DFT results

vdW-DF gives SbInSe$_3$ (space group R3c, No. 161) a heat of formation of -0.36 eV/atom. DFT (r2SCAN) predicts that VTi$_2$ (space group P$\bar{3}$m1, No. 164) has a heat of formation of 0.13 eV/atom. DFT (r2SCAN) gives Sr2GaSbO6 (space group I4/m) a heat of formation of -2.47 eV/atom. DFT-LDA predicts that SnSi$_4$C$_5$ (space group P3m1, No. 156) has a heat of formation of 0.05 eV/atom. DFT (PBEsol) gives PbCdK$_2$O$_4$ (space group I$\bar{4}$2m, No. 121) a heat of formation of -1.12 eV/atom. DFT (PBEsol) gives Al3NO3 (space group R-3m) a heat of formation of -2.58 eV/atom. DFT (PBEsol) predicts that BaScO2F (space group P4/mmm) has a heat of formation of -3.48 eV/atom. hybrid DFT (HSE06) gives Ba$_3$O$_2$Se (space group P$\bar{3}$m1, No. 164) a heat of formation of -2.39 eV/atom. mBEEF gives SrBa$_2$O$_3$ (space group Cmcm, No. 63) a heat of formation of -2.81 eV/atom. WC predicts that Y2IrNiB2N2 (space group P-4m2) (remark: doubtful: it includes the strain energy of another functional's geometry) has a heat of formation of -1.26 eV/atom. MS2 predicts that Rh$_2$SrB$_2$N (space group I4/mmm, No. 139) has a heat of formation of -0.71 eV/atom. DFT (PBEsol) predicts that BaPbSe3 (space group C2/m) has a heat of formation of -0.88 eV/atom. hybrid DFT (HSE06) gives AgTiZr (space group I4mm, No. 107) a heat of formation of -0.05 eV/atom. hybrid DFT (HSE06) predicts that W3MoGeSi7 (space group P4mm) (remark: doubtful: it includes the strain energy of another functional's geometry) has a heat of formation of -0.36 eV/atom. PET-OMAD-S (machine-learned potential) gives Sr2Zn3CdGe2Si2 (space group C2) a heat of formation of -0.35 eV/atom. PET-OMAD-S (machine-learned potential) gives YIn$_3$Sc$_3$N$_7$ (space group R3m, No. 160) a heat of formation of -1.07 eV/atom. rMS-RPBEl predicts that In$_2$ZnTi (space group P4/mmm, No. 123) has a heat of formation of -0.16 eV/atom. DFT-LDA predicts that ZnW$_4$GeC$_2$ (space group P$\bar{6}$m2, No. 187) has a heat of formation of 0.07 eV/atom. DFT (PBEsol) gives A15 Mo3Sn (space group Pm-3n) a heat of formation of 0.01 eV/atom. PET-OMat-S (machine-learned potential) gives SrLiAs (space group P4/nmm, No. 129) a heat of formation of -1.03 eV/atom. DFT-LDA gives Ir$_2$TaNb$_5$ (space group P$\bar{4}$m2, No. 115) (remark: doubtful: it includes the strain energy of another functional's geometry) a heat of formation of -0.41 eV/atom. DFT (r2SCAN) predicts that Hg$_2$Cd$_2$SSe$_3$ (space group P3m1, No. 156) has a heat of formation of -0.51 eV/atom. DFT-LDA predicts that Ba2ZrNbO6 (space group Fm-3m) has a heat of formation of -3.47 eV/atom. DFT-LDA gives CdPbSSe (space group P3m1) a heat of formation of -0.44 eV/atom. PET-OMat-S (machine-learned potential) predicts that Ru$_2$GeAl (space group P4/mmm, No. 123) has a heat of formation of -0.45 eV/atom. MS2 gives K2Li4BiAs (space group Pmm2) a heat of formation of -0.55 eV/atom. DFT-LDA gives Cu$_2$AgRu (space group Pmm2, No. 25) a heat of formation of 0.36 eV/atom. hybrid DFT (HSE06) predicts that Nb6RhGa (space group Pm-3) has a heat of formation of -0.32 eV/atom. r2SCAN+SOC gives WTi$_3$CN (space group Imm2, No. 44) (remark: doubtful: it includes the strain energy of another functional's geometry) a heat of formation of -0.87 eV/atom. DFT-LDA predicts that Sn$_2$Se$_3$S (space group Fmm2, No. 42) (remark: doubtful: it includes the strain energy of another functional's geometry) has a heat of formation of -0.24 eV/atom. DFT (r2SCAN) predicts that CoNi$_2$Ru$_2$ (space group Immm, No. 71) has a heat of formation of 0.17 eV/atom. DFT-LDA gives La2Ti2O7 (space group C2/m) a heat of formation of -3.56 eV/atom.